Computed values

| formula | system | functional | remark | result |
|---|---|---|---|---|
| amorphous InGaZnO4 | Zn atom (neighbours O at 1.94, 1.98 and 2.08 Å; nearest metal In at 2.83 Å; 5.28 Å from the defect) with the most spin in its sphere at an O vacancy holding one H (charge 0; as H on metal; the missing O was bonded to 1 In and 3 Zn; nearest metals Zn at 1.7 Å, Zn at 1.9 Å, Zn at 2.6 Å, In at 2.7 Å and Ga at 3.2 Å) | HSE06 on r2SCAN geometries | not checked against measurements; a learned potential made the glass; the isotropic part lacks core polarization; this form is never the stable one in HSE06 | isotropic HFCC of ⁶⁷Zn 389 MHz; smallest-magnitude principal component of the zinc-67 hyperfine interaction 376 MHz; principal ⁶⁷Zn hyperfine coupling constant of intermediate magnitude 379 MHz; ⁶⁷Zn hyperfine principal value (largest in magnitude) 411 MHz |
| amorphous In-Ga-Zn oxide (In:Ga:Zn = 5:1:3) | Zn atom (neighbours O at 1.94, 2.01 and 2.14 Å; nearest metal Ga at 2.87 Å; 2.02 Å from the defect) with the most spin in its sphere at an O vacancy (charge +1; the missing O was bonded to 2 In and 2 Zn; nearest metals Zn at 2.0 Å, Zn at 2.0 Å, In at 2.5 Å, In at 2.7 Å and Zn at 2.8 Å) | LAK on r2SCAN geometries | not checked against measurements; a learned potential made the glass; it may ionize in a larger cell; the isotropic part lacks core polarization; this form is never the stable one in HSE06 | isotropic HFCC of ⁶⁷Zn 374 MHz; smallest-magnitude principal component of the zinc-67 hyperfine interaction 365 MHz; principal ⁶⁷Zn hyperfine coupling constant of intermediate magnitude 367 MHz; ⁶⁷Zn hyperfine principal value (largest in magnitude) 391 MHz |
| amorphous Ga-Zn mixed oxide with a molar Ga-to-Zn ratio of 1:5 | metal with the most spin at an O vacancy (charge +1) | r2SCAN | not checked against measurements; a learned potential made the glass; the isotropic part lacks core polarization; such forms are almost never the stable ones; some sites may ionize in a larger cell | isotropic ⁶⁷Zn hyperfine coupling (mean over 14 sites where that is Zn) 284 MHz; isotropic ⁶⁷Zn hyperfine coupling (lowest of 14 sites where that is Zn) 137 MHz; isotropic ⁶⁷Zn hyperfine coupling (highest of 14 sites where that is Zn) 541 MHz; scatter (1σ) of the isotropic ⁶⁷Zn hyperfine coupling (over 14 sites where that is Zn) 113 MHz |
| amorphous In-Ga-Zn-O (In:Ga:Zn = 1:3:6) | Zn atom (neighbours O at 1.93, 1.97 and 2.06 Å; nearest metal Ga at 2.97 Å; 1.91 Å from the defect) at an O vacancy (charge +1; the missing O was bonded to 1 Ga and 3 Zn; nearest metals Ga at 1.8 Å, Zn at 1.9 Å, Zn at 2.3 Å, Zn at 2.7 Å and Zn at 3.0 Å) | LAK on r2SCAN geometries | not checked against measurements; a learned potential made the glass; the isotropic part lacks core polarization; this form is never the stable one in HSE06 | isotropic HFCC of ⁶⁷Zn 116 MHz; smallest-magnitude principal component of the zinc-67 hyperfine interaction 106 MHz; principal ⁶⁷Zn hyperfine coupling constant of intermediate magnitude 110 MHz; ⁶⁷Zn hyperfine principal value (largest in magnitude) 133 MHz |
| amorphous Ga-Zn mixed oxide with a molar Ga-to-Zn ratio of 1:2 | Zn atom (neighbours O at 1.93, 1.94, 1.96 and 1.97 Å; nearest metal Zn at 2.78 Å; 4.0 Å from the defect) at an O vacancy (charge +1; the missing O was bonded to 1 Ga and 3 Zn; nearest metals Zn at 2.0 Å, Zn at 2.1 Å, Zn at 2.3 Å, Zn at 3.0 Å and Ga at 3.0 Å) | r2SCAN | not checked against measurements; a learned potential made the glass; the isotropic part lacks core polarization; this form is never the stable one in HSE06 | isotropic HFCC of ⁶⁷Zn -9.0 MHz; smallest-magnitude principal component of the zinc-67 hyperfine interaction -8.5 MHz; principal ⁶⁷Zn hyperfine coupling constant of intermediate magnitude -8.9 MHz; ⁶⁷Zn hyperfine principal value (largest in magnitude) -9.5 MHz |
| amorphous In-Ga-Zn-O (In:Ga:Zn = 1:3:2) | Zn atom (neighbours O at 1.91, 1.99, 2.04 and 2.15 Å; H at 1.71 Å; nearest metal Ga at 2.98 Å; 1.71 Å from the defect) at interstitial H (charge 0; as H on metal; nearest metals Zn at 1.7 Å, Zn at 1.9 Å, Zn at 2.7 Å, In at 2.8 Å and Zn at 2.8 Å) | LAK on r2SCAN geometries | a learned potential made the glass; the isotropic part lacks core polarization; this form is never the stable one in HSE06 | isotropic HFCC of ⁶⁷Zn -4.8 MHz; smallest-magnitude principal component of the zinc-67 hyperfine interaction -13.5 MHz; principal ⁶⁷Zn hyperfine coupling constant of intermediate magnitude 17.6 MHz; ⁶⁷Zn hyperfine principal value (largest in magnitude) -18.6 MHz |
| amorphous Ga-Zn mixed oxide with a molar Ga-to-Zn ratio of 2:1 | Zn atom (neighbours O at 1.95, 1.96, 2.03 and 2.46 Å; nearest metal Zn at 3.01 Å; 2.07 Å from the defect) at an O vacancy holding one H (charge 0; as H on metal; the missing O was bonded to 2 Ga and 2 Zn; nearest metals Ga at 1.9 Å, Zn at 2.1 Å, Ga at 2.1 Å, Zn at 3.2 Å and Ga at 3.2 Å) | r2SCAN | not checked against measurements; a learned potential made the glass; the isotropic part lacks core polarization; this form is never the stable one in HSE06 | isotropic HFCC of ⁶⁷Zn 53.2 MHz; smallest-magnitude principal component of the zinc-67 hyperfine interaction 50.1 MHz; principal ⁶⁷Zn hyperfine coupling constant of intermediate magnitude 50.5 MHz; ⁶⁷Zn hyperfine principal value (largest in magnitude) 59.0 MHz |
| amorphous In-Zn mixed oxide with a molar In-to-Zn ratio of 1:3 | Zn atom (neighbours O at 1.89, 1.96 and 2.01 Å; nearest metal In at 2.86 Å; 2.28 Å from the defect) at an O vacancy (charge +1; the missing O was bonded to 4 Zn; nearest metals Zn at 1.9 Å, Zn at 2.1 Å, Zn at 2.3 Å, Zn at 2.4 Å and Zn at 3.4 Å) | HSE06 on r2SCAN geometries | not checked against measurements; a learned potential made the glass; the structure isn't a minimum in HSE06; it may ionize in a larger cell; the isotropic part lacks core polarization; this form is never the stable one in HSE06 | isotropic HFCC of ⁶⁷Zn 31.3 MHz; smallest-magnitude principal component of the zinc-67 hyperfine interaction 27.4 MHz; principal ⁶⁷Zn hyperfine coupling constant of intermediate magnitude 29.6 MHz; ⁶⁷Zn hyperfine principal value (largest in magnitude) 36.9 MHz |
| amorphous In-Ga-Zn-O (In:Ga:Zn = 1:1:2) | Zn atom (neighbours O at 1.92, 1.93 and 1.97 Å; nearest metal Zn at 2.61 Å; 1.98 Å from the defect) at an O vacancy (charge +1; the missing O was bonded to 1 In, 1 Ga and 2 Zn; nearest metals Zn at 1.7 Å, Zn at 2.0 Å, In at 2.3 Å, Ga at 2.9 Å and Ga at 3.7 Å) | LAK on r2SCAN geometries | not checked against measurements; a learned potential made the glass; the isotropic part lacks core polarization; this form is never the stable one in HSE06 | isotropic HFCC of ⁶⁷Zn 125 MHz; smallest-magnitude principal component of the zinc-67 hyperfine interaction 114 MHz; principal ⁶⁷Zn hyperfine coupling constant of intermediate magnitude 117 MHz; ⁶⁷Zn hyperfine principal value (largest in magnitude) 145 MHz |
| amorphous In-Zn mixed oxide with a molar In-to-Zn ratio of 1:5 | Zn atom (neighbours O at 1.90, 1.95 and 2.09 Å; nearest metal Zn at 2.66 Å; 1.29 Å from the defect) with the most spin in its sphere at an O vacancy (charge +1; the missing O was bonded to 1 In and 3 Zn; nearest metals Zn at 1.3 Å, Zn at 1.7 Å, Zn at 2.3 Å, In at 2.6 Å and Zn at 3.3 Å) | HSE06 on r2SCAN geometries | not checked against measurements; a learned potential made the glass; it may ionize in a larger cell; the isotropic part lacks core polarization; this form is never the stable one in HSE06 | isotropic HFCC of ⁶⁷Zn 276 MHz; smallest-magnitude principal component of the zinc-67 hyperfine interaction 265 MHz; principal ⁶⁷Zn hyperfine coupling constant of intermediate magnitude 268 MHz; ⁶⁷Zn hyperfine principal value (largest in magnitude) 295 MHz |
| amorphous In-Ga-Zn-O (In:Ga:Zn = 3:1:1) | Zn atom (neighbours O at 1.88, 1.95 and 1.96 Å; H at 1.73 Å; nearest metal Zn at 2.89 Å; 1.73 Å from the defect) at an O vacancy holding one H (charge 0; as H on metal; the missing O was bonded to 3 In; nearest metals In at 1.9 Å, In at 2.1 Å, In at 2.5 Å, Zn at 2.6 Å and In at 3.6 Å) | LAK on r2SCAN geometries | not checked against measurements; a learned potential made the glass; the isotropic part lacks core polarization; this form is never the stable one in HSE06 | isotropic HFCC of ⁶⁷Zn 8.7 MHz; smallest-magnitude principal component of the zinc-67 hyperfine interaction 6.4 MHz; principal ⁶⁷Zn hyperfine coupling constant of intermediate magnitude 7.8 MHz; ⁶⁷Zn hyperfine principal value (largest in magnitude) 12.0 MHz |
| amorphous In-Zn mixed oxide with a molar In-to-Zn ratio of 1:1 | Zn atom (neighbours O at 1.97, 1.99, 2.13 and 2.17 Å; H at 1.76 Å; nearest metal Zn at 2.92 Å; 1.76 Å from the defect) at interstitial H (charge 0; as H on metal; nearest metals Zn at 1.7 Å, Zn at 1.8 Å, In at 3.0 Å, In at 3.1 Å and Zn at 3.2 Å) | HSE06 on r2SCAN geometries | a learned potential made the glass; the structure isn't a minimum in HSE06; the isotropic part lacks core polarization; this form is never the stable one in HSE06 | isotropic HFCC of ⁶⁷Zn -27.6 MHz; smallest-magnitude principal component of the zinc-67 hyperfine interaction -8.8 MHz; principal ⁶⁷Zn hyperfine coupling constant of intermediate magnitude -31.4 MHz; ⁶⁷Zn hyperfine principal value (largest in magnitude) -42.4 MHz |
| amorphous In-Ga-Zn oxide (In:Ga:Zn = 1:2:1) | Zn atom (neighbours O at 1.91, 1.97, 2.05 and 2.12 Å; nearest metal In at 3.04 Å; 2.04 Å from the defect) at an O vacancy (charge +1; the missing O was bonded to 2 Ga and 1 Zn; nearest metals Ga at 1.7 Å, Zn at 2.0 Å, Ga at 2.6 Å, Zn at 3.4 Å and Ga at 3.5 Å) | LAK on r2SCAN geometries | not checked against measurements; a learned potential made the glass; the isotropic part lacks core polarization; this form is never the stable one in HSE06 | isotropic HFCC of ⁶⁷Zn 0.3 MHz; smallest-magnitude principal component of the zinc-67 hyperfine interaction 0.0 MHz; principal ⁶⁷Zn hyperfine coupling constant of intermediate magnitude -4.2 MHz; ⁶⁷Zn hyperfine principal value (largest in magnitude) 5.0 MHz |
| amorphous Ga-Zn mixed oxide with a molar Ga-to-Zn ratio of 1:1 | Zn atom (neighbours O at 1.99, 2.00, 2.02, 2.26 and 2.35 Å; nearest metal Ga at 2.87 Å; 4.2 Å from the defect) at an O vacancy (charge +1; the missing O was bonded to 1 Ga and 2 Zn; nearest metals Ga at 1.5 Å, Zn at 2.1 Å, Zn at 2.2 Å, Ga at 2.9 Å and Ga at 3.2 Å) | LAK on r2SCAN geometries | not checked against measurements; a learned potential made the glass; the isotropic part lacks core polarization; this form is never the stable one in HSE06 | isotropic HFCC of ⁶⁷Zn 9.8 MHz; smallest-magnitude principal component of the zinc-67 hyperfine interaction 9.3 MHz; principal ⁶⁷Zn hyperfine coupling constant of intermediate magnitude 9.6 MHz; ⁶⁷Zn hyperfine principal value (largest in magnitude) 10.6 MHz |
| amorphous In-Zn mixed oxide with a molar In-to-Zn ratio of 1:2 | Zn atom (neighbours O at 1.96, 1.97, 2.10 and 2.11 Å; H at 1.74 Å; nearest metal Zn at 2.93 Å; 1.74 Å from the defect) at interstitial H (charge 0; as H on metal; nearest metals Zn at 1.7 Å, Zn at 1.8 Å, In at 2.3 Å, In at 2.7 Å and Zn at 3.5 Å) | LAK on r2SCAN geometries | a learned potential made the glass; the isotropic part lacks core polarization; this form is never the stable one in HSE06 | isotropic HFCC of ⁶⁷Zn 3.8 MHz; smallest-magnitude principal component of the zinc-67 hyperfine interaction -3.6 MHz; principal ⁶⁷Zn hyperfine coupling constant of intermediate magnitude -5.6 MHz; ⁶⁷Zn hyperfine principal value (largest in magnitude) 20.5 MHz |
| amorphous In-Ga-Zn-O (In:Ga:Zn = 1:1:4) | metal with the most spin at an O vacancy (charge +1) | LAK on r2SCAN geometries | not checked against measurements; a learned potential made the glass; the isotropic part lacks core polarization; such forms are almost never the stable ones; most sites may ionize in a larger cell | isotropic ⁶⁷Zn hyperfine coupling (mean over 9 sites where that is Zn) 296 MHz; isotropic ⁶⁷Zn hyperfine coupling (lowest of 9 sites where that is Zn) 219 MHz; isotropic ⁶⁷Zn hyperfine coupling (highest of 9 sites where that is Zn) 441 MHz; scatter (1σ) of the isotropic ⁶⁷Zn hyperfine coupling (over 9 sites where that is Zn) 80 MHz |